Simulation summary

| formula | space group | system | theory | a [Å] | lattice constant c [Å] | doped-site bond distance d<sub>avg</sub>, averaged over the 4 nearest neighbours [Å] | change in cell volume per atom [%] |
|---|---|---|---|---|---|---|---|
| ordered In<sub>0.25</sub>Ga<sub>0.75</sub>S | P3m1, No. 156 | Si<sub>Ga</sub> defect (site 2 of 3), 1 in 12 | PBE+D3(BJ) | 3.659 | 15.55 | 2.269 | -0.697 |